According to DFT-r2SCAN, CsKH2Cl4 [I422] has a calculated Eg of 6.05 eV.

At the MACE-MPA-0 (machine-learned potential) level, intermetallic Co3AgAl4 [Im-3m, #229] shows a minimum optical phonon frequency ω_min at the Γ point (imaginary modes negative) of 109.3 cm-1.

According to DFT-PBEsol, the strontium yttrium molybdenum oxide Sr3Y2MoO9 [P-3m1, #164] has an electron band mass of 0.78 mₑ.

At the r²SCAN+SOC level, intermetallic Y2IrPd3 [R-3m, #166] (at 4 gigapascals) shows a mean atomic volume of 17.9 Å^3/atom.

At the DFT-PBEsol level, LaBiIn2O6 [Pmn21] (+0.5% biaxial strain in the (010) plane) shows a threshold energy for strong absorption (10 per micrometer) of 3.282 eV, an optical reflectivity at a wavelength of 589 nm of 19.68 %, a refractive index n (λ = 589 nm) of 2.595, an imaginary part of the refractive index at 589 nm of 0.000, a refractive index n (λ = 193 nm) of 1.991 and an imaginary part of the refractive index at 193 nm of 1.420.

According to vdW-DF2, intermetallic Ni2Cu5 [C2/c, #15] has a density of electronic states g(E) within roughly 0.4 eV on either side of the Fermi level of 0.674 states/eV per atom.

At the DFT-PBEsol level, Zr3IrCoNiAl3 [P-6] (+3.6% biaxial strain in the (0001) plane, other dimensions held) shows a density of electronic states g(E) within roughly 0.2 eV on either side of the Fermi level of 0.551 states/eV per atom and an average in-plane stress (tensile positive) of 10.52 GPa.

At the DFT-r2SCAN level, Cu2GeTe3 [Imm2, #44] shows a mean atomic volume of 26.8 Å^3/atom.

At the MACE-MPA-0 (machine-learned potential) level, intermetallic MoCo5Al2 [R-3m, #166] shows an elastic constant C44 of 37.87 GPa, a Poisson's ratio (Hill) of 0.417, an isotropic aggregate VP of 5.888 km s⁻¹, a speed of sound (shear waves, polycrystal) of 2.221 km s⁻¹ and a Debye temperature ΘD from the average sound velocity of 327.7 K.

According to DFT (LDA), intermetallic TiNi3 [Pmmn, #59] (remark: doubtful: it includes the strain energy of another functional's geometry) has a formation energy per atom of -0.47 eV atom⁻¹. Experimentally, TiNi3 (P63/mmc) has a formation enthalpy of -140.3 kJ/mol.

At the MEAM (force field) level, Fe6Co [R-3m] shows a bulk modulus B0 of 187 GPa.

According to mBEEF, intermetallic Pt2Cu3 [I4/mmm, #139] has a density of electronic states g(E) within roughly 0.2 eV on either side of the Fermi level of 0.527 states/eV per atom.